At the PBEsol on HSE06 geometries level, a complex of interstitial H and a Nb atom occupying a Zr lattice site in monoclinic zirconia (charge +1, spin 1/2, about C1 symmetry, nucleus: Nb with 7 O at 2.05 to 2.21 Å and 1 H at 2.34 Å, part of the defect and with the most spin) (remark: not checked against measurements) shows a quadrupole coupling eQVzz/h of ⁹³Nb of -72.0 MHz.